{"compound": "SnSTe", "space_group": "P3m1", "system": "sheet, 1 layer", "method": "rev-vdW-DF2", "calculated band gap E_g [eV]": 0.00}